KH5 (Imm2) by r²SCAN => H–H nearest-neighbor distance 0.75 Å, nearest-neighbour bond length d(K–H) 2.68 Å
ZnNiPdO4 (Imma) by r²SCAN+U => nearest-neighbour bond length d(Zn–O) 1.93 Å, nearest-neighbour bond length d(Pd–O) 2.00 Å, nearest-neighbour bond length d(Ni–O) 2.03 Å
Zr2Mo4Zn3C3 (C2/c) by r²SCAN => nearest-neighbour bond length d(Mo–C) 2.06 Å, nearest-neighbour bond length d(Zr–C) 2.33 Å, Zn–Zn nearest-neighbor distance 2.67 Å
Mg7Pd2Ga2 (C2/m) by r²SCAN => nearest-neighbour bond length d(Mg–Pd) 2.68 Å, nearest-neighbour bond length d(Pd–Ga) 2.73 Å
SrMgPt2Ge2 (P-3m1) by r²SCAN => nearest-neighbour bond length d(Pt–Ge) 2.51 Å, nearest-neighbour bond length d(Mg–Pt) 2.84 Å, nearest-neighbour bond length d(Sr–Ge) 3.35 Å
Ba6Sb2AsS (P21/c) by r²SCAN+rVV10 => nearest-neighbour bond length d(Ba–S) 3.11 Å, nearest-neighbour bond length d(Ba–As) 3.15 Å, nearest-neighbour bond length d(Ba–Sb) 3.49 Å
Hf2ZrIn (P4/mmm) by r²SCAN => Hf–Hf nearest-neighbor distance 3.13 Å, nearest-neighbour bond length d(Zr–In) 3.13 Å
Rb2NpF8 (I4/mmm) by r²SCAN => nearest-neighbour bond length d(Np–F) 2.12 Å, nearest-neighbour bond length d(Rb–F) 2.86 Å
C14H6S4 (C2/c) by r²SCAN+rVV10 => nearest-neighbour bond length d(C–H) 1.08 Å, C–C nearest-neighbor distance 1.37 Å, nearest-neighbour bond length d(C–S) 1.72 Å
Y2RhSb (Amm2) by r²SCAN => nearest-neighbour bond length d(Y–Rh) 2.85 Å, nearest-neighbour bond length d(Rh–Sb) 2.86 Å
C4H8CuF2N2O2 (P21/c) by r²SCAN+rVV10 => nearest-neighbour bond length d(H–O) 0.99 Å, nearest-neighbour bond length d(H–C) 1.08 Å, nearest-neighbour bond length d(N–C) 1.33 Å, nearest-neighbour bond length d(H–F) 1.57 Å, nearest-neighbour bond length d(Cu–F) 1.95 Å
CaCuRhO4 (Imma) by r²SCAN => nearest-neighbour bond length d(Cu–O) 1.94 Å, nearest-neighbour bond length d(Rh–O) 1.99 Å, nearest-neighbour bond length d(Ca–O) 2.18 Å
CsRb2SrCl5 (Immm) by r²SCAN+rVV10 => nearest-neighbour bond length d(Sr–Cl) 2.73 Å, nearest-neighbour bond length d(Rb–Cl) 3.19 Å, nearest-neighbour bond length d(Cs–Cl) 3.85 Å
RaPbSi2O6 (Cmcm) by r²SCAN => nearest-neighbour bond length d(Si–O) 1.61 Å, nearest-neighbour bond length d(Pb–O) 2.34 Å, nearest-neighbour bond length d(Ra–O) 2.89 Å
AuZn2 (Cmcm) by r²SCAN => Zn–Zn nearest-neighbor distance 2.69 Å, nearest-neighbour bond length d(Au–Zn) 2.71 Å
LaScCu2Si2 (P-3m1) by r²SCAN => nearest-neighbour bond length d(Cu–Si) 2.41 Å, nearest-neighbour bond length d(Sc–Cu) 2.76 Å, nearest-neighbour bond length d(La–Si) 3.19 Å
Pd(SO4)2·2H2O (P21/c) by r²SCAN+rVV10 => nearest-neighbour bond length d(H–O) 1.00 Å, nearest-neighbour bond length d(S–O) 1.44 Å, nearest-neighbour bond length d(Pd–O) 1.99 Å
Rb3LaCe2Te6 (C2/m) by r²SCAN+rVV10 => nearest-neighbour bond length d(Ce–Te) 3.22 Å, nearest-neighbour bond length d(La–Te) 3.24 Å, nearest-neighbour bond length d(Rb–Te) 3.64 Å
Fr2RbMnO4 (Imm2) by r²SCAN+U => nearest-neighbour bond length d(Mn–O) 1.70 Å, nearest-neighbour bond length d(Rb–O) 2.65 Å, nearest-neighbour bond length d(Fr–O) 2.98 Å
ScZrZn17 (R3m) by r²SCAN => Zn–Zn nearest-neighbor distance 2.46 Å, nearest-neighbour bond length d(Zr–Zn) 2.96 Å, nearest-neighbour bond length d(Sc–Zn) 2.99 Å
La2EuS4 (I-42d) by r²SCAN => nearest-neighbour bond length d(La–S) 2.92 Å, nearest-neighbour bond length d(Eu–S) 2.95 Å
Na2RaCoV2O8 (P-3) by r²SCAN+U => nearest-neighbour bond length d(V–O) 1.69 Å, nearest-neighbour bond length d(Co–O) 2.09 Å, nearest-neighbour bond length d(Na–O) 2.38 Å, nearest-neighbour bond length d(Ra–O) 2.87 Å
V2Fe3Al (Cmmm) by r²SCAN => nearest-neighbour bond length d(V–Fe) 2.45 Å, nearest-neighbour bond length d(Fe–Al) 2.51 Å
Rb2NaVOF5 (I4mm) by r²SCAN+U => nearest-neighbour bond length d(V–O) 1.64 Å, nearest-neighbour bond length d(V–F) 1.95 Å, nearest-neighbour bond length d(Na–F) 2.27 Å, nearest-neighbour bond length d(Rb–F) 2.93 Å